Simulation summary

* 3R-ScCuO₂, Sn_{Sc} defect, substituted fraction x = 1/13: GGA-PBEsol net spin moment of the cell 1 μB, largest spin moment on one atom 0.192 μB
* ScCo₆Ge₄Si₂ (101̄1) (No. 191), film 11.2 angstroms in thickness: r²SCAN mean distance to the nearest neighbour 2.358 Å, distance between the film's outermost nuclei 10.23 Å, shortest distance between two atoms 2.259 Å
* SrVZnF6 (P312): r²SCAN largest spin moment on one atom 2.430 μB
* SrRh₂O₆ (No. 162), Ni_{Rh} defect, substituted fraction x = 1/6: GGA-PBEsol density of states within about 0.4 eV of the Fermi level 0.689 states/eV per atom, spin polarisation near the Fermi level -3.91 %, net spin moment of the cell 3.196 μB, largest spin moment on one atom 0.449 μB
* HfZrN₂ (No. 187): PET-OMat-S (machine-learned potential) shear modulus (Hill average) 140.5 GPa, Young's modulus (Hill average) 352.0 GPa, elastic constant C11 449.9 GPa, elastic constant C12 144.1 GPa, elastic constant C13 116.7 GPa, elastic constant C33 479.0 GPa
* Y2Sc4InN7 (C2/m), neutral Sc vacancy (site 1 of 2), 42-atom cell, from the pure elements: BEEF-vdW (remark: doubtful: it includes the strain energy of another functional's geometry) formation energy 8.89 eV
* Ba₂P₇Br (No. 11), neutral Va_{P} defect (site 5 of 5), 40-atom host supercell: vdW-DF2 computed widest gap near the Fermi level 0.668 eV, computed gap between filled and empty levels 0.140 eV
* Mn₂ZnGa₉ (No. 1), well-separated dopants: HSE density of states within about 0.4 eV of the Fermi level 0.361 states/eV per atom, spin polarisation near the Fermi level -34.65 %, net spin moment of the cell 12.46 μB, largest spin moment on one atom 3.362 μB